DFT results

r2SCAN+rVV10 predicts that a bilayer of GaSe-type GaInS2 (S-In-Ga-S from the bottom) on GaSe in AbbA AccA stacking (anion positions in capital letters, lowest plane first, strained to remove the lattice mismatch) (remark: not checked against measurements) has an energy relative to AbbA BaaB stacking of 68.25 meV per unit cell, a d_int (distance between the layers' facing atomic planes) of 3.837 Å and a dipole potential step (upper vacuum relative to lower vacuum) of 340.6 mV.
r2SCAN+rVV10 gives a bilayer of GaSe-type In2SSe (Se-In-In-S from the bottom) on GaSe-type In2SSe (S-In-In-Se from the bottom) with its upper layer shifted 5/6 of the cell's long diagonal from AbbA AccA stacking (sites lettered from the bottom, anions in capitals, AbbA BaaB is at 1/3) (remark: not checked against measurements) an energy relative to AbbA BaaB stacking of 50.86 meV per unit cell and a d_int (distance between the layers' facing atomic planes) of 3.565 Å.